Simulation summary

transition-state theory on optB88-vdW//r²SCAN+rVV10 (no better than guessing on published processes) gives the initial uptake of tricarbonyl(2,3-dimethylbutadiene)ruthenium with no inhibitor on Si(100)-(2×1), with one Cl on each dimer atom versus methylated amorphous SiO2 (a model of SiOCH), with 2.8 Si-CH3 and 1.4 OH per nm² (precursor at 10 Pa) (remark: r2SCAN+rVV10 missed its lab check on sticking probabilities; first steps on ideal surfaces, not a film's selectivity; one patch of a glass that a learned potential made; the slab may have a lower form; this approach missed its lab check on selectivity; uptake on Cl-terminated Si may be too low; uptake on SiOCH may be too low) a log₁₀[r_uptake(Cl-terminated Si)/r_uptake(SiOCH)] at 150 °C of -6.6.